Calculated properties

With r2SCAN+rVV10 shifted to the HSE06 gap, we obtain for C12H10O2PbS2 (P21/c) a refractive index at 589 nm (nearly perpendicular to the ab plane) of 2.12, a refractive index at 589 nm (along b) of 2.35 and a refractive index at 589 nm (at 9° from a) of 2.47.
Calculations on InKO8Se2 (R-3) with r2SCAN shifted to the HSE06 gap yield a refractive index at 589 nm (across c) of 1.72 and a refractive index at 589 nm (along c) of 1.73.
With r2SCAN+rVV10 shifted to the HSE06 gap, we obtain for Ba2GaGeN (P2_1/m) a refractive index at 589 nm (along c) of 2.95, a refractive index at 589 nm (along b) of 3.94 and a refractive index at 589 nm (perpendicular to the bc plane) of 3.32.
Calculations on LaN (lanthanum mononitride) (Pmmn) with r2SCAN shifted to the HSE06 gap yield a refractive index at 589 nm (along a) of 2.88, a refractive index at 589 nm (along b) of 2.74 and a refractive index at 589 nm (along c) of 2.85.